DFT-r2SCAN predicts that N3PTi (Cc) has a ΔE_f of -0.97 eV atom⁻¹.
DFT-r2SCAN predicts that Y2MgGe2 (P4/mbm) has an atomic volume of 22.4 Å3/atom.